First-principles data

Task: estimate the optB88-vdW//rev-vdW-DF2 result for Al(C2H5)2Cl(a) → Al(C2H5)Cl(a) + C2H5(a) at the Al-terminated Ni2Al3(10-11) surface (remark: this method puts whole depositions too far uphill).
Answer: reaction energy E_rxn, non-interacting separate adsorbates -0.28 eV

Q: What does r²SCAN molecular dynamics give for one impact of a neutral 25 eV Ne atom on freestanding 1LG (incident along the normal, aimed at a point 0.1 Å from the highest C atom, on a line that passes 0.10 Å from C at the top and 1.36 Å from C at the top, slab at 0 K, depths below the host's highest atom, negative above it) (remark: one trajectory, not a mean)?
A: The kinetic energy of the impinging particle at a simulation time of 51.8 fs is 1.82 eV.